At the vdW-DF-cx level, a Mn-on-Mg substitution (site 1 of 2) in trigonal Mg2SiO4 (P-3m1, No. 164) (1 out of 12) shows a total magnetic moment per cell of 5 μB and a maximum site-projected spin moment of 4.658 μB. At the PBEsol+SOC level, a Sn-on-Si substitution in orthorhombic CuSiO3 (Pmma, No. 51) (x_Sn = 25%) (remark: not the ground state) shows a total magnetic moment per cell of 3.993 μB, a maximum site-projected spin moment of 0.620 μB and a maximum absolute site-resolved orbital moment m_orb of 0.056 μB. According to WC, a neutral missing Sc atom (site 3 of 3) in orthorhombic Sc3In2GaN6 (scandium indium gallium nitride) (Amm2, No. 38) (24-atom simulation cell) (remark: doubtful: the moment doesn't fit the electron count, so bands are partly filled on this k-mesh) has a total magnetic moment per cell of 1.595 μB and a maximum site-projected spin moment of 0.339 μB. At the MS-PBEl level, a Br-on-O substitution (site 3 of 5) in triclinic K2MgH4Cr2O10 (P-1, No. 2) (1 out of 20) shows a total magnetic moment per cell of 0.999 μB and a maximum site-projected spin moment of 0.881 μB. According to rev-vdW-DF2, a neutral Bi antisite on the Se site (next to 6 Ba) in trigonal Ba2Bi2Se5 (barium bismuth selenide) (P-3m1, No. 164) (36-atom simulation cell) (remark: doubtful: the moment doesn't fit the electron count, so bands are partly filled on this k-mesh) has a total magnetic moment per cell of 0.888 μB and a maximum site-projected spin moment of 0.397 μB. According to r²SCAN, Pb substituting for Al (4-fold site) in Ca2Al2O5 (Fmmm) (1 in 8) has a total magnetic moment per cell of 1 μB and a maximum site-projected spin moment of 0.230 μB. At the r²SCAN level, Co substituting for Zn (site 2 of 2) in 4H-ZnS (P63mc) (1 in 16) shows a total magnetic moment per cell of 3 μB and a maximum site-projected spin moment of 2.429 μB. At the r²SCAN level, a Nb-on-Sn substitution in monoclinic Ta2SnO6 (tantalum tin oxide) (C2/c, No. 15) (1 out of 4) shows a total magnetic moment per cell of 3 μB and a maximum site-projected spin moment of 1.240 μB. According to N12, a neutral missing O atom (site 2 of 3) in monoclinic Ni2P2O7 (C2/m, No. 12) (33-atom simulation cell) (remark: not the ground state) has a total magnetic moment per cell of 12 μB and a maximum site-projected spin moment of 1.590 μB. According to PBEsol+U, Mg substituting for Mn in Rb2MnF5 (P4/mmm) (1 in 4) (remark: doubtful: the moment doesn't fit the electron count, so bands are partly filled on this k-mesh) has a total magnetic moment per cell of 3.161 μB and a maximum site-projected spin moment of 3.667 μB. According to r2SCAN+D3(BJ), a neutral missing Rb atom in orthorhombic Rb2GeAs2 (Ibam, No. 72) (30-atom simulation cell) (remark: doubtful: the moment doesn't fit the electron count, so bands are partly filled on this k-mesh) has a total magnetic moment per cell of 0.888 μB and a maximum site-projected spin moment of 0.077 μB. According to r2SCAN+D3(BJ)-ATM, a W-on-Si substitution in wurtzite SiC (1 out of 36) has a total magnetic moment per cell of 2 μB and a maximum site-projected spin moment of 0.892 μB. According to r2SCAN+rVV10, a neutral missing N atom in trigonal Ag3NaK2C6N6 (P-31m, No. 162) (36-atom simulation cell) has a total magnetic moment per cell of 3 μB. According to r²SCAN, As substituting for Ti in LiNbO3-type MgTiO3 (R3c) (1 in 8) (remark: doubtful: two programs disagree under PBEsol) has a total magnetic moment per cell of 1 μB. At the LDA level, As substituting for S in KScS2 (R-3m) (1 in 14) (remark: doubtful: the moment doesn't fit the electron count, so bands are partly filled on this k-mesh) shows a total magnetic moment per cell of 0.623 μB and a maximum site-projected spin moment of 0.130 μB. According to HLE17, a Zr-on-Mo substitution in wolframite-type MoMgO4 (x_Zr = 12.5%) has a total magnetic moment per cell of 1.97 μB and a maximum site-projected spin moment of 0.441 μB.